Calculated properties

Within B3LYP-D4/C-PCM, the second transition state in the aqueous cleavage of the Ge-Ge bond of Ge(OGeH3)3-GeH3 (a cluster model of germanium under its native oxide) by OH⁻ (3 further explicit waters, etchant at 1 mol/L, associative path; at this point: Ge-Ge breaks) is found to have a Ge-Ge distance (bond to the leaving group) of 3.285 Å and a magnitude of the imaginary frequency of 102 cm-1.
A Zn atom (bonded to 5 O; 3.26 Å from the defect) at interstitial H (charge +1; as a hydroxyl; nearest metals Ga at 2.5 Å, In at 2.5 Å, In at 2.6 Å, Ga at 2.7 Å and In at 2.8 Å) in amorphous oxide with a metal composition of In:Ga:Zn = 4:2:3 was studied in DFT (r2SCAN) (remark: such values missed their lab check; a learned potential made the glass; the sign means little, as η is near 1), where its quadrupole coupling C_Q of ⁶⁷Zn equals 12.6 MHz and its field-gradient asymmetry η equals 0.95.
Within PW6B95-D3(BJ)//ωB97X-D3(BJ), the gas-phase abstraction Ru(C2H5)Cp(CO)2 + OH → Ru(CH3CH)Cp(CO)2 + H2O (remark: the same calculation in ωB97M-V missed its lab check on transition metals' reaction enthalpies) is found to have a reaction enthalpy at 298 K of -87.1 kJ/mol.
Within DFT (PBEsol), antipolar Pbca HfO2 co-doped with 12.5% Y and 6.25% Ge on the cation sublattice and charge-compensated by 3.12% vacancies on the O sublattice (fully relaxed, single Hf26Y4Ge2O62 SQS) (remark: not checked against measurements) is found to have an energy relative to the polar Pca21 phase of -1.8 meV per formula unit.
Bis(ethylcyclopentadienyl)ruthenium adsorbed on a full inhibitor layer of aniline (bound by aniline → C6H6N* + ½ H2; 5.4 per nm²) on bare Cu(111) (1.48 nm² cell) was studied in r²SCAN+rVV10, where its shortest distance from the molecule's H to an inhibitor's H equals 2.22 Å, its height of the precursor's Ru above the undisturbed layer's top heavy atom equals 4.7 Å and its net Bader charge of the adsorbed molecule equals 0.00 e.
Within DFT (r2SCAN), interstitial N (N_{i}) in titanium trialuminide (I4/mmm) (at 1 bar N2, assuming no compound formation) (remark: not checked against measurements; beyond the dilute limit, so only a formal value) is found to have a log10 of the solubility in N atoms per host atom (100 °C) of 7.5, a log10 of the solubility in N atoms per host atom (400 °C) of 2.1 and a log10 of the solubility in N atoms per host atom (800 °C) of -0.3.
Within scalar-relativistic Hartree-Fock, an isolated pair of neutral Ir atoms (lowest electronic state found, classical scattering by the repulsive part of the potential, by centre-of-mass energy) (remark: not checked against measurements) is found to have a momentum-transfer cross section (at 100 eV) of 5.32 Å², a momentum-transfer cross section (at 300 eV) of 3.64 Å², a momentum-transfer cross section (at 1000 eV) of 2.23 Å² and a momentum-transfer cross section (at 3000 eV) of 1.32 Å².
Within r²SCAN+rVV10, H2 adsorbed on amorphous TiO2 surface with 4.1 OH groups per nm² after bis(ethylcyclopentadienyl)ruthenium reacts with O-H* to form O-Ru(EtCp)* and release ethylcyclopentadiene (supercell area of 1.46 nm²) (remark: includes a rearrangement of the surface; one patch of a glass that a learned potential made; the adsorbed molecule has a nearly broken bond) is found to have a shortest distance from the molecule's H to the surface's Ru of 1.68 Å, an elongation of the molecule's most stretched H-H bond on adsorption of 23 % and a net Bader charge of the adsorbed molecule of -0.04 e.